First-principles data

Ni2GeO6 in C2/m
functional: DFT (r2SCAN)
remark: doubtful: it includes the strain energy of another functional's geometry
enthalpy of formation: -1.15 eV per atom